First-principles data

[DFT-PBE] NdRbSe2 (space group No. 166) (remark: 4f moments left out): magnetic moment = 0.0 μB/atom
[DFT (r2SCAN)] Cd3Ti2C (space group No. 194): bulk modulus = 96 GPa
[DFT (r2SCAN)] PaN2 (space group No. 15): formation energy = -0.9 eV/atom
[DFT (r2SCAN)] Dy4Nd2O9 (space group No. 8) (remark: 4f levels left out): computed band gap = 4.2 eV
[DFT (r2SCAN)] Cd3Au2RhHo3 (space group No. 189): density = 11.33 g/cm³, energy above competing phases = 18 meV/atom, states at Fermi level = 0.84 per eV per atom
[DFT (r2SCAN)] Tl2Pd6Na3 (space group No. 25): magnetic moment = 0.0 μB/atom
[r2SCAN+rVV10] Tl2CsBrF2 (space group No. 164): volume = 27 Å³/atom
[r2SCAN+D4] As4S7 (space group No. 2): magnetic moment = 0.0 μB/atom